Simulation summary

When triclinic CsAsH (space group P1̄, #2) is calculated with DFT (PBEsol) (remark: doubtful: it relaxed to a cell whose proportions differ from the given one's by over 8%), the volume is 27.4 Å³/atom. We ran PET-OMat-S (machine-learned potential) on tetragonal AgInGeTe₄ (space group I4̄, #82) and found that its volume is 35.7 Å³/atom.